Simulation summary

[HSE06] C (Fd-3m), In on C's site, in its lowest form at each charge: E(0/1-) - E_VBM = 1.64 eV, dε(0/-1)/dP, referenced to the VBM = 2 meV/GPa, pressure coefficient of the (0/-1) transition level relative to the conduction band, as depth below the CBM = 3 meV/GPa
[G0W0 from r²SCAN + r²SCAN relaxation energies] 2H-AlN, Pd interstitial (remark: a lower state may be missing; less sure for a partly filled d or f shell; a charge may not be stable; the host's gap may be too narrow; not converged with the cell's size; not checked against measurements): E(0/2-) - E_VBM = 5.92 eV
[r²SCAN with HSE06 band edges + a polaron self-interaction correction] ordered Hf0.5Zr0.5O2 (Cmmm), Ti at the Zr position (remark: less sure for a partly filled d or f shell; a charge may not be stable; the host's gap may be too narrow; this method missed its lab check): E(1+/0) - E_VBM = 0.60 eV, E_CBM - E(1+/0) = 4.70 eV
[HSE06] Sn substituting for W in free-standing monolayer 2H-WS2 (remark: such values missed their lab check): E(1+/0) - E_VBM = 0.31 eV, E_CBM - E(1+/0) = 2.05 eV, (+1/0) transition level referenced to vacuum = -5.80 eV, E(0/1-) - E_VBM = 1.25 eV, E_CBM - E(0/1-) = 1.11 eV, (0/-1) transition level referenced to vacuum = -4.86 eV
[HISS] m-HfO2, N at the O position, O site with Hf coordination number 3 and average bond distance 2.08 Å, supercell moment 1 μB for charge +2, 0 μB for charge +1, metastable atomic arrangement for charge +2 (remark: one charge is never the lowest (negative U); this method missed its lab check): E(2+/1+) - E_VBM = 2.15 eV, E_CBM - E(2+/1+) = 4.43 eV
[HSE06] B-Ta2O5, Sr at the Ta position (remark: the host's gap is unsure): E(3+/1+) - E_VBM = 0.78 eV, E_CBM - E(3+/1+) = 3.98 eV, E(1+/1-) - E_VBM = 1.44 eV, E_CBM - E(1+/1-) = 3.32 eV, E(1-/3-) - E_VBM = 1.92 eV, E_CBM - E(1-/3-) = 2.84 eV
[dielectric-dependent range-separated hybrid r²SCAN] vacancy on an inner site of N in free-standing monolayer MoSi2N4 (remark: such values missed their lab check): E(1+/0) - E_VBM = 1.12 eV, E_CBM - E(1+/0) = 1.72 eV, (+1/0) transition level referenced to vacuum = -4.90 eV, E(0/1-) - E_VBM = 1.93 eV, E_CBM - E(0/1-) = 0.92 eV, (0/-1) transition level referenced to vacuum = -4.10 eV
[G0W0 from r²SCAN + r²SCAN relaxation energies] α-AlF3 (R-3c), In on Al's site (remark: a charge may not be stable; the host's gap may be too narrow; not converged with the cell's size; not checked against measurements): E(0/1-) - E_VBM = 11.27 eV, E(1-/2-) - E_VBM = 11.15 eV
[r²SCAN with HSE06 band edges] ZnInGaO4 (R3m), Re on Zn's site (remark: spin-orbit coupling matters here, and is left out; less sure for a partly filled d or f shell; an unsure finite-size correction; the host's gap may be too narrow): E(4+/3+) - E_VBM = 0.91 eV, E_CBM - E(4+/3+) = 2.11 eV, E(3+/2+) - E_VBM = 2.45 eV, E_CBM - E(3+/2+) = 0.58 eV
[dielectric-dependent range-separated hybrid r²SCAN] monolayer 1T-HfS2 (free-standing) containing O2_S (remark: such values missed their lab check): E(0/2-) - E_VBM = 1.90 eV, E_CBM - E(0/2-) = 1.16 eV, (0/-2) transition level referenced to vacuum = -5.60 eV
[r²SCAN with HSE06 band edges] ZB GaAs, Fe interstitial (remark: a lower state may be missing; spin-orbit coupling matters here, and is left out; less sure for a partly filled d or f shell; a charge may not be stable): E(2+/1+) - E_VBM = 0.14 eV, E_CBM - E(2+/1+) = 1.22 eV
[DD-RSH-CAM] β-Si3N4, As at the Si position (remark: this method missed its lab check): E(1+/1-) - E_VBM = 3.91 eV, E_CBM - E(1+/1-) = 2.97 eV, E(1-/3-) - E_VBM = 5.64 eV, E_CBM - E(1-/3-) = 1.24 eV
[G0W0 from r²SCAN + r²SCAN relaxation energies] Si2ON2 (Cmc21), Re at the Si position (remark: spin-orbit coupling matters here, and is left out; less sure for a partly filled d or f shell; a charge may not be stable; an unsure finite-size correction; the carriers may be the host's own; the host's gap may be too narrow; not converged with the cell's size; not checked against measurements): E(3-/4-) - E_VBM = 7.12 eV
[dielectric-dependent range-separated hybrid r²SCAN] Zn substituting for W in free-standing monolayer 2H-WSe2 (remark: such values missed their lab check): E(1-/2-) - E_VBM = 2.39 eV, E_CBM - E(1-/2-) = 0.19 eV, (-1/-2) transition level referenced to vacuum = -3.38 eV
[r2SCAN] alpha-Ge, F interstitial, energetically preferred configuration in each charge state (remark: one charge would lose its carrier to a band): E(1+/1-) - E_VBM = -0.07 eV, dε(+1/-1)/dP, referenced to the VBM = -38 meV/GPa, pressure coefficient of the (+1/-1) transition level relative to the conduction band, as depth below the CBM = 85 meV/GPa
[HSE06] rhombohedral TiBaO3 (R3m), Ge at the Ba position (remark: the host's gap is unsure): E(2+/0) - E_VBM = 1.91 eV, E_CBM - E(2+/0) = 2.38 eV